Computed values

GGA-PBEsol run on cubic TaNbVW (space group #216) finished: bulk modulus = 223 GPa
rVV10 run on orthorhombic Zr2TeSe (space group #74) finished: bulk modulus = 46 GPa
GGA-PBEsol run on orthorhombic Cd2HgBeS4 (space group #25) finished: bulk modulus = 66 GPa
PET-OMat-S (machine-learned potential) run on Zr3PtNi2Zn3 (space group P-62m) finished: bulk modulus = 134 GPa
MACE-MPA-0 (machine-learned potential) run on PdAgC2 (space group P63/mmc) (remark: doubtful: it relaxed to a cell whose proportions differ from the given one's by over 8%) finished: bulk modulus = 95 GPa
r²SCAN run on orthorhombic GaAlNP (space group #31) finished: bulk modulus = 119 GPa
GGA-PBEsol run on monoclinic Sr4Au2AsP (space group #10) finished: bulk modulus = 34 GPa
GGA-PBEsol run on orthorhombic In3Ga3As2Sb4 (space group #25) finished: bulk modulus = 51 GPa
SevenNet-0 (machine-learned potential) run on hexagonal BaGe2Sn3 (space group #191) finished: bulk modulus = 40 GPa
GGA-PBEsol run on Ge3HfO8 (space group C2/m) finished: bulk modulus = 228 GPa
MACE-MPA-0 (machine-learned potential) run on tetragonal Zr3NbZn2 (space group #123) finished: bulk modulus = 101 GPa
MACE-MPA-0 (machine-learned potential) run on rhombohedral In3AlO6 (space group #146) finished: bulk modulus = 165 GPa
PET-OMat-S (machine-learned potential) run on orthorhombic WRuIr2 (space group #38) finished: bulk modulus = 326 GPa
PET-MAD-S 1.6 (machine-learned potential) run on orthorhombic In2Ga3AlSb6 (space group #25) finished: bulk modulus = 46 GPa
PET-OMAD-S (machine-learned potential) run on orthorhombic Zn3TaVO8 (space group #36) finished: bulk modulus = 113 GPa
GGA-PBEsol run on cubic FrCsAgAlCl6 (space group #216) finished: bulk modulus = 33 GPa